First-principles data

Compound & Space group & Method & E_f [eV atom⁻¹] \\
\hline
CdGa₄Sb₄S & R3m, No. 160 & hybrid DFT (HSE06) & -0.35 \\